We ran DFT-r2SCAN on the (120) surface of Gd2IrO6 (P212121) (ending in half a plane of O over half a plane of O, O, IrO, O, Gd2IrO7 and Gd, from the bulk band edges) and found that its E$_{vac}$ − E$_{VBM}$ is 6.2 eV.
When a (1 0 1)-oriented orthorhombic BaNH$_{11}$B$_{2}$ surface (Pnma) (outermost layer 2 H, subsurface a half-occupied layer of H and H, from the bulk band edges) is calculated with DFT-r2SCAN, the E$_{vac}$ − E$_{VBM}$ is 7.1 eV.
When a (1 1 0)-oriented monoclinic TiGe$_{2}$O$_{6}$ surface (C2/c) (outermost layer O, subsurface O and Ti, from the bulk band edges) is calculated with DFT-HSE06, the E$_{vac}$ − E$_{VBM}$ is 8.8 eV.
When a (0 0 1)-oriented tetragonal Cr$_{2}$Ba$_{2}$CsF$_{11}$ surface (I4/mmm) (outermost layer CsF, subsurface Cr, from the bulk band edges) is calculated with DFT-HSE06, the E$_{vac}$ − E$_{VBM}$ is 6.9 eV.
We ran DFT-HSE06 on the (110) surface of SnB4O7 (Pmn21) (ending in O over Sn, from the bulk band edges) and found that its E$_{vac}$ − E$_{VBM}$ is 6.9 eV.
When the (0001) surface of LiBiF6 (R-3) (ending in half a plane of Li over 3 F, from the bulk band edges) is calculated with DFT-r2SCAN, the E$_{vac}$ − E$_{VBM}$ is 9.8 eV.
When a (0 1 0)-oriented monoclinic V$_{3}$RbO$_{8}$ surface (P2$_{1}$/m) (outermost layer VO, subsurface O, from the bulk band edges) is calculated with DFT-HSE06, the E$_{vac}$ − E$_{VBM}$ is 8.7 eV.
We ran DFT-r2SCAN on a (11$\bar{2}$0)-oriented rhombohedral InAuO$_{2}$ surface (R$\bar{3}$m) (outermost layer InAuO2, subsurface InAuO2, from the bulk band edges) and found that its E$_{vac}$ − E$_{VBM}$ is 4.7 eV.
When cubic Ba2MgUO6(110) surface (Fm-3m) (half a layer of O termination above Ba2MgUO2, from the bulk band edges) is calculated with DFT-r2SCAN, the E$_{vac}$ − E$_{VBM}$ is 6.2 eV.
We ran DFT-r2SCAN on the (011) surface of LiLa2IrO6 (P21/c) (ending in O over La, from the bulk band edges) and found that its E$_{vac}$ − E$_{VBM}$ is 4.1 eV.
When the (0001) surface of AgBiS2 (R-3m) (ending in half a plane of Ag over S, from the bulk band edges) is calculated with DFT-r2SCAN, the E$_{vac}$ − E$_{VBM}$ is 4.5 eV.
When a (01$\bar{1}$2)-oriented rhombohedral PtCa$_{4}$O$_{6}$ surface (R$\bar{3}$c) (outermost layer a half-occupied layer of Ca, subsurface O, O, Ca and PtO, from the bulk band edges) is calculated with DFT-HSE06, the E$_{vac}$ − E$_{VBM}$ is 3.1 eV.
We ran DFT-r2SCAN on the (11-22) surface of SrGeTeO6 (P312) (ending in O over 2 O, from the bulk band edges) and found that its E$_{vac}$ − E$_{VBM}$ is 7.7 eV.
We ran r2SCAN+U on a (1 0 1)-oriented tetragonal MoNiSr$_{2}$O$_{6}$ surface (I4/m) (outermost layer a half-occupied layer of Ni, subsurface O, from the bulk band edges) and found that its E$_{vac}$ − E$_{VBM}$ is 5.0 eV.
When a (1 0 1)-oriented tetragonal Mn$_{2}$BaAs$_{2}$ surface (I4/mmm) (outermost layer a half-occupied layer of Ba, subsurface Mn, from the bulk band edges) is calculated with DFT-HSE06, the E$_{vac}$ − E$_{VBM}$ is 2.8 eV.
We ran DFT-HSE06 on a (0 0 1)-oriented triclinic C$_{7}$H$_{8}$CuIN$_{2}$O surface (P$\bar{1}$) (outermost layer H, subsurface H (out of CH), a half-occupied layer of C, C (out of CH), 2 H, C and H, from the bulk band edges) and found that its E$_{vac}$ − E$_{VBM}$ is 4.6 eV.
We ran DFT-HSE06 on a (0 1 0)-oriented monoclinic IrCa$_{3}$SrO$_{6}$ surface (C2) (outermost layer Ca$_{2}$O$_{2}$, subsurface Ca, from the bulk band edges) and found that its E$_{vac}$ − E$_{VBM}$ is 4.3 eV.
We ran DFT-r2SCAN on the (110) surface of Cu2AlBSe4 (I-4) (ending in CuBSe2 over Se, from the bulk band edges) and found that its E$_{vac}$ − E$_{VBM}$ is 5.2 eV.
We ran DFT-r2SCAN on a (0 0 1)-oriented tetragonal ZnMg$_{2}$N$_{2}$ surface (I4/mmm) (outermost layer Mg, subsurface N, from the bulk band edges) and found that its E$_{vac}$ − E$_{VBM}$ is 3.0 eV.
We ran DFT-HSE06 on a (0 1 0)-oriented monoclinic MnZn$_{2}$Te$_{3}$ surface (Cc) (outermost layer ZnMnTe$_{2}$, subsurface ZnMnTe$_{2}$, from the bulk band edges) and found that its E$_{vac}$ − E$_{VBM}$ is 5.9 eV.
We ran DFT-HSE06 on a (0 0 1)-oriented monoclinic Bi$_{6}$ZnO$_{16}$S$_{2}$ surface (C2) (outermost layer a half-occupied layer of O, subsurface O, from the bulk band edges) and found that its E$_{vac}$ − E$_{VBM}$ is 7.7 eV.
When a (1 0 0)-oriented orthorhombic ZnCd$_{2}$Te$_{2}$Se surface (Cmc2$_{1}$) (outermost layer CdTe, subsurface ZnSe, from the bulk band edges) is calculated with r2SCAN+rVV10, the E$_{vac}$ − E$_{VBM}$ is 5.5 eV.
When the (110) surface of BeGeAs2 (I-42d) (ending in As over BeGe, from the bulk band edges) is calculated with DFT-r2SCAN, the E$_{vac}$ − E$_{VBM}$ is 5.2 eV.
We ran DFT-HSE06 on a (1 3 $\bar{1}$)-oriented monoclinic Cr$_{2}$Ag$_{2}$GeS$_{6}$ surface (C2/m) (outermost layer 3 S, subsurface Ag$_{2}$Cr$_{2}$Ge, from the bulk band edges) and found that its E$_{vac}$ − E$_{VBM}$ is 6.3 eV.